{"formula": "Cu2Al3", "sg": "P-3m1", "case": "Au substituting for Cu, 1 in 12", "xc": "MS2", "remark": "doubtful: it includes the strain energy of another functional's geometry", "substitution energy [eV]": -0.33}
{"formula": "(110) zinc-blende mercury(II) telluride surface", "case": "11.8 Å thick film", "xc": "PBE", "theoretical lowest direct bandgap [eV]": 0.345, "measured": "bulk HgTe (F-43m): band gap 0.0 eV (300 K)"}
{"formula": "ordered BiSbSe1.5Te1.5", "case": "2D slab", "xc": "WC", "remark": "doubtful", "E_vac − E_CBM [eV]": 4.80}
{"formula": "MgCdZn4O6", "sg": "P1, triclinic", "case": "neutral zinc vacancy (site 2 of 4), 24-site supercell", "xc": "HSE06", "theoretical widest gap in the density of states around E_F [eV]": 1.320, "theoretical gap between the highest occupied and lowest unoccupied levels [eV]": 0.184, "total spin magnetic moment of the cell [Bohr magnetons]": 2, "largest atomic spin magnetic moment [Bohr magnetons]": 0.471}
{"formula": "(100) Mo2CoS4 surface", "sg": "C2/m, monoclinic", "case": "11.3 Å thick film", "xc": "PBE", "γ_surf [J m⁻²]": 2.27}
{"formula": "NbCu", "sg": "P63/mmc, hexagonal", "case": "tantalum incorporated on the niobium sublattice, 1 out of 16", "xc": "PET-MAD-S 1.6 (machine-learned potential)", "remark": "doubtful: it relaxed to a cell whose proportions differ from the given one's by over 8%", "substitution energy [eV]": -0.02}
{"formula": "Ga3Sb2P", "sg": "Imm2", "case": "(010) surface, 12.5 Å film", "xc": "PBE+D3(BJ)", "γ_surf [J m⁻²]": 0.68}
{"formula": "(010) ordered Sc0.5In0.5N surface", "sg": "Pmmn, orthorhombic", "case": "9.1 Å thick film", "xc": "LAK", "remark": "doubtful: it includes the strain energy of another functional's geometry", "γ_surf [J m⁻²]": 0.94}
{"formula": "(100) AgAuSn surface", "sg": "I4mm, tetragonal", "case": "7.3 Å thick film", "xc": "PBEsol", "γ_surf [J m⁻²]": 0.84}
{"formula": "corundum-type In2O3", "sg": "R-3c", "case": "(0001) surface, 7.4 Å film", "xc": "PBE+rVV10L", "E_vac − E_CBM [eV]": 5.14, "measured": "In2O3 (Ia-3): electron affinity 4.45 eV"}
{"formula": "ordered Ba0.5Ca0.5Al2Ga2", "sg": "Cmmm, orthorhombic", "xc": "PBEsol", "remark": "doubtful: it includes the strain energy of another functional's geometry", "mixing energy relative to BaCaAl8 and BaCaGa8 in the Cmmm structure [meV/atom]": -56.58}
{"formula": "titanium", "case": "(11-20)-cut slab, thickness ≈ 9 Å, Nb substituted for the outermost Ti", "xc": "PBEsol", "work function φ [eV]": 3.35}